{"formula": "monoclinic Ni-Pt-Ag compound Ni3Pt2Ag", "sg": "Cm", "case": "at the lattice parameters of Ru3Pt2Ag", "xc": "GAM", "density of states N(E) averaged over approximately E_F ± 0.2 eV [states/eV per atom]": 1.604, "spin polarization P close to the Fermi level [%]": -79.75, "largest local spin magnetic moment μ_spin [Bohr magnetons]": 0.839}
{"formula": "trigonal Co-Au-Sn compound CoAu3Sn4", "sg": "P-3m1", "xc": "DFT-PBEsol", "elastic constant C33 [GPa]": 170.2, "elastic constant C44 [GPa]": 45.88, "ν (Hill average)": 0.357, "aggregate compressional wave velocity V_P [km/s]": 3.618, "polycrystalline shear wave velocity [km/s]": 1.707, "Debye temperature from elastic wave velocities [K]": 208.5}